AgBiTeO6 [P-31c]
functional: r2SCAN
E_f: -0.8 eV per atom